Calculated properties

Within PBEsol (partly with r2SCAN force constants) + T-matrix and Boltzmann transport, an Y_{Ga} center in wurtzite GaN in P6_3mc, no. 186 (isotropic average, with 1e20 neutral defects per cm³) (remark: the same calculation in r2SCAN missed its lab check; from a small supercell, whose images affect the defect strongly) is found to have a drop in κ_lat at T = 300 K of 47 % and an increase in thermal resistivity at 300 K of 3.9 m K/kW.
Within rev-vdW-DF2//r2SCAN+rVV10, the etch step (*O)3SiF + HF(g) → (*O)2SiF2 + *OH (HF breaking the Si-O back bond) on a-SiO2 with a free-OH surface coverage of 1.4 groups/nm² (at the silicon atom that originally has one 1.58 Å Si-F bond and 1.62, 1.64 and 1.66 Å Si-O bonds, losing the 1.66 Å bond, 1.45 nm² per cell) (remark: r2SCAN+rVV10 missed its lab check on barriers; one patch of a glass that a learned potential made; one site of one small amorphous model; the surface is metastable, as it has a lower form) is found to have an activation energy from the adsorbed state of 0.77 eV, a transition-state energy relative to the separated reactants of 0.37 eV and an Ea (reverse) of 1.99 eV.